r²SCAN+U gives LiTl2MoF6 (Fm-3m) a gap slope with pressure of 35.6 meV/GPa, a computed gap slope with log volume of -1.85 eV, a computed least direct gap slope with log volume of -1.85 eV, a log moment slope with log volume of 0.01 and a hydrostatic bulk modulus of 52.1 GPa. DFT-r2SCAN predicts that LaNbPt2Sn2 (Pmn21) has a gap slope with pressure of -2.1 meV/GPa, a computed gap slope with log volume of 0.24 eV, a computed least direct gap slope with log volume of 0.04 eV and a hydrostatic bulk modulus of 112 GPa. DFT-r2SCAN gives Nd3NiGaSe7 (P63) (remark: 4f levels left out; 4f moments left out) a gap slope with pressure of -25.7 meV/GPa, a computed gap slope with log volume of 1.35 eV, a computed least direct gap slope with log volume of 0.84 eV, a log moment slope with log volume of 0.12 and a hydrostatic bulk modulus of 52.5 GPa. DFT-r2SCAN gives BiGa3(BO3)4 (R32) a gap slope with pressure of 29.5 meV/GPa, a computed gap slope with log volume of -5.37 eV, a computed least direct gap slope with log volume of -4.63 eV and a hydrostatic bulk modulus of 182 GPa. r²SCAN+rVV10 gives Ba2P7Cl (P21/m) a gap slope with pressure of -111 meV/GPa, a computed gap slope with log volume of 3.74 eV, a computed least direct gap slope with log volume of 3.39 eV and a hydrostatic bulk modulus of 33.8 GPa. DFT-r2SCAN predicts that Tm2Ti2O7 (Fd-3m) (remark: 4f levels left out) has a gap slope with pressure of 4.8 meV/GPa, a computed gap slope with log volume of -1.02 eV, a computed least direct gap slope with log volume of -0.48 eV and a hydrostatic bulk modulus of 212 GPa. DFT-r2SCAN gives Ca2YRuO6 (P21/c) a gap slope with pressure of -5.6 meV/GPa, a computed gap slope with log volume of 0.85 eV, a computed least direct gap slope with log volume of 0.82 eV, a log moment slope with log volume of 0.09 and a hydrostatic bulk modulus of 153 GPa. r²SCAN+rVV10 predicts that BaCu2ZrSe4 (I222) has a gap slope with pressure of -139 meV/GPa, a computed gap slope with log volume of 4.37 eV, a computed least direct gap slope with log volume of 2.77 eV and a hydrostatic bulk modulus of 31.4 GPa.